First-principles data

Crystal; Space group; System; Functional; Remark; Result
Cu₂HgSiSe₄; I-42m; free holes; HSE06 + spin-orbit coupling; -; "peak thermoelectric power factor per relaxation time at room temperature 11 ×10¹⁰ W/(m K² s); peak thermoelectric power factor per relaxation time at 600 K 40 ×10¹⁰ W/(m K² s); peak thermoelectric power factor per relaxation time at 900 K 68 ×10¹⁰ W/(m K² s)"
SrY₂Si₂S₈; Cc; free holes; r2SCAN + spin-orbit coupling; The holes are so heavy that they may hop rather than move in bands, which the calculation assumes; "peak thermoelectric power factor per relaxation time at room temperature 5.5 ×10¹⁰ W/(m K² s); peak thermoelectric power factor per relaxation time at 600 K 6.0 ×10¹⁰ W/(m K² s); peak thermoelectric power factor per relaxation time at 900 K 7.3 ×10¹⁰ W/(m K² s)"
4H-ZnSe; P6₃mc; free holes; HSE06 + spin-orbit coupling; -; peak thermoelectric power factor per relaxation time at 900 K 27 ×10¹⁰ W/(m K² s)
SrAl₂O₄; P6₃; free holes; r2SCAN + spin-orbit coupling; -; "peak thermoelectric power factor per relaxation time at 600 K 5.9 ×10¹⁰ W/(m K² s); peak thermoelectric power factor per relaxation time at 900 K 6.8 ×10¹⁰ W/(m K² s)"
K₄GeO₄; P-1; free holes; HSE06 + spin-orbit coupling; The holes are so heavy that they may hop rather than move in bands, which the calculation assumes; "peak thermoelectric power factor per relaxation time at room temperature 5.7 ×10¹⁰ W/(m K² s); peak thermoelectric power factor per relaxation time at 600 K 5.6 ×10¹⁰ W/(m K² s); peak thermoelectric power factor per relaxation time at 900 K 4.8 ×10¹⁰ W/(m K² s)"
GeSb₂Se₄; R-3m; free holes; HSE06 + spin-orbit coupling; -; peak thermoelectric power factor per relaxation time at 900 K 78 ×10¹⁰ W/(m K² s)
Ba₃SrSb₂O₉; P-1; free holes; r2SCAN + spin-orbit coupling; The holes are so heavy that they may hop rather than move in bands, which the calculation assumes; "peak thermoelectric power factor per relaxation time at 600 K 5.3 ×10¹⁰ W/(m K² s); peak thermoelectric power factor per relaxation time at 900 K 6.2 ×10¹⁰ W/(m K² s)"
LaTeF; P6₃/mmc; electron carriers; r2SCAN + spin-orbit coupling; -; peak thermoelectric power factor per relaxation time at 600 K 8.4 ×10¹⁰ W/(m K² s)
2H-WS₂; -; free holes; r2SCAN + spin-orbit coupling; The undoped crystal's own electrons and holes change the coefficient by 10 μV/K or more up to 10¹⁸ per cm³ at 900 K, and the second set's often at heavier doping and lower temperature too. Those values hang on the gap, and on giving electrons and holes the same relaxation time. r2SCAN usually makes a gap too narrow. HSE06 gives these bands a gap of 1.60 eV; (PF/τ)_max (900 K, abs(S) ≥ 100 μV/K) 23 ×10¹⁰ W/(m K² s)
Bi2Ge2Se5; P-3m1; electrons; r2SCAN + spin-orbit coupling; The undoped crystal's own electrons and holes change the coefficient by 10 μV/K or more up to 10¹⁹ per cm³ at 600 K and up to 10²⁰ at 900 K, and the second set's often at heavier doping and lower temperature too. Those values, of which some even have their sign reversed, hang on the gap, and on giving electrons and holes the same relaxation time. r2SCAN usually makes a gap too narrow. HSE06 gives these bands a gap of 0.39 eV; "peak thermoelectric power factor per relaxation time at room temperature 7.6 ×10¹⁰ W/(m K² s); peak thermoelectric power factor per relaxation time at 600 K 25 ×10¹⁰ W/(m K² s); peak thermoelectric power factor per relaxation time at 900 K 41 ×10¹⁰ W/(m K² s)"
K₃HSe₂O₈; C2/c; free holes; HSE06 + spin-orbit coupling; -; peak thermoelectric power factor per relaxation time at 900 K 9.0 ×10¹⁰ W/(m K² s)
RbSrCl3; Pnma; holes; HSE06 + spin-orbit coupling; The holes are so heavy that they may hop rather than move in bands, which the calculation assumes; "peak thermoelectric power factor per relaxation time at room temperature 4.6 ×10¹⁰ W/(m K² s); peak thermoelectric power factor per relaxation time at 600 K 6.8 ×10¹⁰ W/(m K² s); peak thermoelectric power factor per relaxation time at 900 K 7.9 ×10¹⁰ W/(m K² s)"
SrYO(BO₃); Pnma; free holes; HSE06 + spin-orbit coupling; -; peak thermoelectric power factor per relaxation time at 900 K 18 ×10¹⁰ W/(m K² s)
W₃MoTe₆Se₂; P3m1; electron carriers; r2SCAN + spin-orbit coupling; The undoped crystal's own electrons and holes change the coefficient by 10 μV/K or more up to 10¹⁸ per cm³ at 300 K, up to 10¹⁹ at 600 K and up to 10²⁰ at 900 K, and the second set's often at heavier doping and lower temperature too. Those values hang on the gap, and on giving electrons and holes the same relaxation time. r2SCAN usually makes a gap too narrow. HSE06 gives these bands a gap of 0.30 eV; (PF/τ)_max (900 K, abs(S) ≥ 100 μV/K) 8.3 ×10¹⁰ W/(m K² s)
CaSn₄Se₅; Immm; free holes; HSE06 + spin-orbit coupling; -; (PF/τ)_max (900 K, abs(S) ≥ 100 μV/K) 33 ×10¹⁰ W/(m K² s)
Sr₄SbNTe; Cmcm; free holes; HSE06 + spin-orbit coupling; -; (PF/τ)_max (300 K, abs(S) ≥ 100 μV/K) 4.7 ×10¹⁰ W/(m K² s)